Computed values

r²SCAN gives Sc-site In (In_Sc) (8-fold site) in Ge3Sc5 (P6_3/mcm) (site fraction 1/20) an a of 7.961 Å, a cell length c of 5.877 Å, a ⟨d⟩ from the doped site to its 8 NNs of 2.927 Å and a volumetric strain based on volume per atom of 0.208 %.
HSE predicts that a (11-20) slab of MnMoP2 (P6_3/mmc) (t_film = 6.4 Å) has a calculated bandgap of 0.00 eV.
LDA predicts that a neutral Ni antisite on the Co site (Ni_Co) in CoNi2Si4Ti2 (P3m1) (relative to the pure elements, supercell of 36 atoms) (remark: doubtful: it includes the strain energy of another functional's geometry) has a formation enthalpy of -0.02 eV.
HSE gives a neutral Pt vacancy (next to 10 Pt) in Pt8Ag (I4/mmm) (27-atom cell, Pt-rich) (remark: doubtful: it includes the strain energy of another functional's geometry) a formation enthalpy of 1.53 eV.
HSE predicts that a neutral Ru vacancy (site 2 of 7) in Ti3Ta2Nb2Ru7 (Pm) (28-atom cell, from the pure elements) (remark: doubtful: it includes the strain energy of another functional's geometry) has a formation enthalpy of 2.72 eV.
r²SCAN-L predicts that the neutral C self-interstitial (C_i) in CS5Y5 (P-1) (33-atom supercell) has a DOS near EF (about ±0.4 eV) of 0.150 states/eV per atom.
PET-OMat-S (machine-learned potential) gives Al2CaZn2 (P4/nmm) a lowest optical-branch frequency at the BZ center (negative for an imaginary mode) of 66.17 cm-1.
r²SCAN predicts that Mn3Ti2V6Zr (Immm) has a crystal density of 6.655 g/cm³, a mean nearest-neighbor separation of 2.504 Å, an a of 4.204 Å, a unit cell dimension b of 8.744 Å, a cell length c of 8.924 Å and an average bond length from Ti to its 14 closest atoms of 2.770 Å.